| Crystal | Space group | Method | 450 nm reflectance [%] | 550 nm reflectance [%] | 633 nm reflectance [%] | 650 nm reflectance [%] |
|---|---|---|---|---|---|---|
| LaPdAgIn | R3m | r2SCAN | 38 | 44 | 52 | 55 |
| Mg4PdAgAu2 | R-3m | r2SCAN | 76 | 74 | 73 | 74 |
| PdRhSnY | F-43m | r2SCAN | 42 | 41 | 48 | 50 |
| Th2IrBr2 | R-3m | r2SCAN+rVV10 | 25 | 22 | 22 | 23 |
| Cu5Pt6Zr | Cmmm | r2SCAN | 56 | 55 | 57 | 58 |
| Ca3Mg4Si4 | Immm | r2SCAN | 59 | 54 | 50 | 49 |
| Ba4Au3 | C2/m | r2SCAN | 49 | 67 | 66 | 66 |
| Mg2Au3 | I4/mmm | r2SCAN | 70 | 79 | 81 | 81 |
| Ge2Mg4Sr | P42/mnm | r2SCAN | 57 | 58 | 56 | 56 |
| B2LaRh3 | P6/mmm | r2SCAN | 44 | 48 | 55 | 56 |
| Ga5Ru2Sr | Immm | r2SCAN | 48 | 55 | 59 | 60 |
| AgSb6Te10 | R-3m | r2SCAN+rVV10 | 72 | 67 | 66 | 65 |
| Ag3LaMg9 | C2/m | r2SCAN | 65 | 72 | 73 | 72 |
| B3Mo2NiW | Cmcm | r2SCAN | 52 | 57 | 58 | 58 |
| BCo4Er | P6/mmm | r2SCAN | 53 | 58 | 62 | 62 |
| IrRh4Zn | Pmmm | r2SCAN | 73 | 78 | 80 | 80 |
| Ba2GaNSb | P21/m | r2SCAN+rVV10 | 35 | 31 | 30 | 30 |
| Ca2Cu6Ge5 | I4/mmm | r2SCAN | 33 | 38 | 64 | 67 |
| CuYZn | Pnma | r2SCAN | 45 | 59 | 68 | 69 |
| AuCuSi2Sr | I-4m2 | r2SCAN | 41 | 39 | 40 | 40 |
| Ni2Y3 | R-3 | r2SCAN | 54 | 58 | 58 | 58 |
| Ca2InZn2 | Cmmm | r2SCAN | 44 | 51 | 65 | 69 |
| Ca2Ga3Pd | Cm | r2SCAN | 57 | 57 | 56 | 57 |
| B2C2Lu | P4/mbm | r2SCAN | 22 | 28 | 46 | 46 |